First-principles data

crystal	symmetry	case	functional	remark	effective mass of electrons [m_e]	experimental value
Sn₂Ge₂SSe₃	#6	2 + 2 superlattice	LDA	-	0.35	-
CuAgC₄N₆	#12	1 + 1 superlattice	rev-vdW-DF2	doubtful: it relaxed to a cell whose proportions differ from the given one's by over 8%	0.39	-
zinc blende ZnS	-	-	HSE06	-	0.20	electron mass 0.3 m_e (zincblende, 298 K)
BaAlSnH	P3m1	-	PBEsol	-	0.40	-
ScTaIr2Sb2	Pmn21	-	HLE17	-	0.64	-
RbScSeS	#6	3 + 3 superlattice	PBEsol	doubtful	0.72	-
B₂AsP	#115	3 + 3 superlattice	PBEsol	-	0.33	-
RbKO₂	#39	1 + 1 superlattice	mBEEF	-	1.08	-
KYbSe2	P63/mmc	-	r²SCAN-L	-	0.55	-
YTaIr2Sb2	Pmn21	-	PBEsol	-	0.69	-
SrCaMgH₆	#164	2 + 2 superlattice	LMBJ	-	0.63	-
Mg₂Zn₂Cd₂S₄TeSe	#8	2 + 2 superlattice	PBEsol	-	0.14	-
CdHgC₂N₄	#166	1 + 1 superlattice	MS-PBEl	-	0.62	-
Sc₂AlGaN₄	#6	2 + 2 superlattice	TASK	-	0.37	-
SrCaAg₂AsP	#156	1 + 1 superlattice	HSEsol	-	0.07	-
TiGeO₄	#4	4 + 4 superlattice	HSE06	-	1.40	-
Ag2ScAlO4	P2/c	2 + 2 superlattice	LDA	-	0.52	-
SrLi2O2	I41/amd	-	PBEsol	-	0.44	-
zinc gallium sulfide	#111	-	HSE06	-	0.23	-
ZrSnSe₄	#82	-	GLLB-SC	-	0.61	-
AgAuGa₂S₄	#82	1 + 1 superlattice	PBEsol	-	0.07	-
Ca₂MgH₆	#164	-	rSCAN	-	0.50	-
NaLiSc₂S₄	#156	3 + 3 superlattice	mBJ	-	1.09	-
MgPb₂SnSe₂S₂	#8	1 + 1 superlattice	r2SCAN	-	0.25	-